First-principles data

With HSE06, we obtain for Ca2Si5N8 in Cc a calculated direct band gap of 4.88 eV.